DFT results

InGaZnO4 in the amorphous phase, O atom (bonded to 1 In and 3 Zn; 3.71 Å from the defect) at interstitial H (charge +1; as a hydroxyl; nearest metals Ga at 2.3 Å, Ga at 2.4 Å, Zn at 2.6 Å, Zn at 2.6 Å and Ga at 2.9 Å) by HSE06 on r2SCAN geometries (remark: such values missed their lab check; a learned potential made the glass) → ¹⁷O quadrupole coupling C_Q (eQV_zz/h) 2.87 MHz
amorphous multicomponent oxide with In, Ga and Zn cations in a mole ratio of 1:1:4, O atom (bonded to 2 In, 1 Ga and 1 Zn; 2.97 Å from the defect) at an O vacancy (charge +2; the missing O was bonded to 1 In and 3 Zn; nearest metals Zn at 2.0 Å, Zn at 2.3 Å, In at 2.4 Å, Zn at 2.6 Å and Zn at 3.3 Å) by LAK on r2SCAN geometries (remark: such values missed their lab check; a learned potential made the glass) → ¹⁷O quadrupole coupling C_Q (eQV_zz/h) 2.30 MHz
amorphous indium-gallium oxide (3:1 In:Ga), O atom (bonded to 3 Ga at 1.89 to 2.04 Å), undefected host, quenched structure no. 1 by r2SCAN with semicore states (remark: such values missed their lab check; a learned potential made the glass) → ¹⁷O quadrupole coupling C_Q (eQV_zz/h) 3.26 MHz
amorphous In-Ga-Zn oxide (In:Ga:Zn = 4:2:3), O atom (bonded to 1 Ga and 2 Zn at 1.83 to 2.04 Å), defect-free, quenched sample 5 by LAK on r2SCAN geometries (remark: such values missed their lab check; a learned potential made the glass) → ¹⁷O quadrupole coupling C_Q (eQV_zz/h) -4.11 MHz
amorphous multicomponent oxide with In, Ga and Zn cations in a mole ratio of 4:1:1, O atom (bonded to 4 In; 3.05 Å from the defect) at an O vacancy (charge +2; the missing O was bonded to 3 In and 1 Ga; nearest metals In at 2.2 Å, Ga at 2.2 Å, In at 2.4 Å, In at 2.7 Å and Zn at 3.0 Å) by HSE06 on r2SCAN geometries (remark: such values missed their lab check; a learned potential made the glass; includes a lasting rearrangement of the glass) → ¹⁷O quadrupole coupling C_Q (eQV_zz/h) 3.78 MHz
amorphous indium-zinc oxide (1:1 In:Zn), O atom (bonded to 4 Zn; 3.74 Å from the defect) at an O vacancy holding two H (charge +2; as one H on metal and a hydroxyl; the missing O was bonded to 3 In and 1 Zn; nearest metals Zn at 1.9 Å, In at 2.2 Å, In at 2.2 Å, In at 2.7 Å and Zn at 3.3 Å) by HSE06 on r2SCAN geometries (remark: such values missed their lab check; a learned potential made the glass; the structure isn't a minimum in HSE06) → ¹⁷O quadrupole coupling C_Q (eQV_zz/h) 2.40 MHz
amorphous indium-zinc oxide (1:2 In:Zn), O atom (bonded to 2 In and 2 Zn; 3.93 Å from the defect) at interstitial H (charge +1; as a hydroxyl; nearest metals Zn at 2.5 Å, In at 2.5 Å, In at 2.7 Å, In at 2.7 Å and In at 2.8 Å) by DFT (r2SCAN) (remark: such values missed their lab check; a learned potential made the glass) → ¹⁷O quadrupole coupling C_Q (eQV_zz/h) -1.97 MHz, EFG asymmetry parameter η 0.75
amorphous In-Ga-Zn oxide (In:Ga:Zn = 1:3:2), O atom (bonded to 1 In and 2 Ga; 3.71 Å from the defect) at interstitial H (charge -1; as H on metal; nearest metals Zn at 1.6 Å, Ga at 2.2 Å, Zn at 2.7 Å, Ga at 2.9 Å and In at 3.0 Å) by LAK on r2SCAN geometries (remark: such values missed their lab check; a learned potential made the glass; usually not the lowest form at this charge) → ¹⁷O quadrupole coupling C_Q (eQV_zz/h) 5.41 MHz